First-principles data

| Crystal | Space group | Case | Theory | Remark | Result |
|---|---|---|---|---|---|
| TaMoReSe6 | Cm, no. 8 | - | vdW-DF-C09 | - | hole effective mass (harmonic mean over directions) 1.134 m_e |
| ordered Al0.8Ga0.2P | I-4, no. 82 | in the unit cell of Al4GaAs5 | vdW-DF3-opt1 | - | hole effective mass (harmonic mean over directions) 0.274 m_e |
| KHgN3O6 | R3 | - | vdW-DF-cx | doubtful | hole effective mass (harmonic mean over directions) 1.601 m_e |
| CaLi4P2 | R-3m | - | PBEsol+D3(BJ) | - | hole effective mass (harmonic mean over directions) 0.407 m_e |
| NaAlSiO4 | I-4, no. 82 | - | hybrid DFT (HSE06) | doubtful | hole effective mass (harmonic mean over directions) 8.892 m_e |
| Cs2TlAlCl6 | Fm-3m, no. 225 | - | TASK | - | hole effective mass (harmonic mean over directions) 1.505 m_e |
| Cu2ZnSiS2Se2 | Fmm2, no. 42 | 8 GPa | DFT (PBEsol) | - | hole effective mass (harmonic mean over directions) 0.379 m_e |
| KLaIn2Cl6 | R3 | - | TASK | - | hole effective mass (harmonic mean over directions) 2.288 m_e |
| Cs4Ag2AsP | Amm2, no. 38 | - | mTASK | - | hole effective mass (harmonic mean over directions) 1.621 m_e |
| RhC6N6H3 | P-31m, no. 162 | -2.4% biaxial strain parallel to (0001) | DFT (r2SCAN) | doubtful | hole effective mass (harmonic mean over directions) 2.799 m_e |
| Hf2PtS6 | C2/m, no. 12 | 6 GPa | HLE17 | - | hole effective mass (harmonic mean over directions) 0.754 m_e |
| CsLuCdSe3 | Cmcm, no. 63 | in the unit cell of CsLuCdTe3 | DFT (PBEsol) | doubtful | hole effective mass (harmonic mean over directions) 0.617 m_e |
| MgZnPbMnO6 | R3 | - | DFT (PBEsol) | doubtful | hole effective mass (harmonic mean over directions) 4.111 m_e |
| Cu2MgSiSSe3 | Cm, no. 8 | - | DFT (LDA) | - | hole effective mass (harmonic mean over directions) 0.380 m_e |
| LaTlSeTe | R3m | - | DFT (r2SCAN) | - | hole effective mass (harmonic mean over directions) 0.327 m_e; G_Hill 17.94 GPa; E_Hill 45.45 GPa; elastic tensor component C11 60.74 GPa; elastic tensor component C12 19.38 GPa |
| C4H12F4O2Se2Sn2 | P-1, no. 2 | 0.5 GPa | r2SCAN+D3(BJ) | - | hole effective mass (harmonic mean over directions) 2.155 m_e |
| CaHgAs | C2/m, no. 12 | - | DFT (r2SCAN) | - | hole effective mass (harmonic mean over directions) 0.330 m_e; G_Hill 22.95 GPa; E_Hill 59.77 GPa; Poisson's ratio νH in the Hill approximation 0.302; aggregate compressional wave velocity VP 3.450 km s⁻¹; polycrystalline transverse sound velocity 1.838 km s⁻¹ |
| MgSnP2O8 | C2/m, no. 12 | - | DFT (PBEsol) | doubtful | hole effective mass (harmonic mean over directions) 1.972 m_e |
| C26H8F4N4S2 | P21/c, no. 14 | 1 GPa | rVV10 | doubtful: the cell isn't fully relaxed | hole effective mass (harmonic mean over directions) 2.547 m_e |
| Cd2Zn2SeTe3 | Amm2 | - | DFT (r2SCAN) | - | hole effective mass (harmonic mean over directions) 0.216 m_e; E − E(Fmm2 ordering) 7.457 meV/atom |
| ilmenite zinc metastannate | - | - | DFT (LDA) | - | hole effective mass (harmonic mean over directions) 2.077 m_e |
| BaCa3Mg4Sb4H4 | I4mm | - | DFT (r2SCAN) | - | hole effective mass (harmonic mean over directions) 0.488 m_e; G_Hill 24.26 GPa; E_Hill 60.22 GPa; elastic tensor component C11 74.06 GPa; elastic tensor component C12 29.72 GPa |
| C6H9N5Pd | P-1, no. 2 | 4 GPa | r2SCAN+D3(BJ) | doubtful | hole effective mass (harmonic mean over directions) 2.493 m_e |
| C6H11NO2 | P-1, no. 2 | +1.5% [010] uniaxial strain | rVV10 | doubtful: a label or description may not fit the structure that was computed | hole effective mass (harmonic mean over directions) 8.019 m_e; axial stress under uniaxial loading (tensile positive) 0.128 GPa |